When CdSiF6 (Fm-3m, no. 225) (external pressure of 16 GPa) is calculated with r2SCAN meta-GGA, the static permittivity is 3.9.

We ran DFT (PBEsol) on tetragonal barium tungstate and found that its calculated smallest direct gap is 4.750 eV.

When K4GaI5 (I4, no. 79) is calculated with SCAN, the calculated smallest direct gap is 3.479 eV.

When Nb4W (R-3m) is calculated with r2SCAN+SOC, the volume is 17.5 Å³ per atom.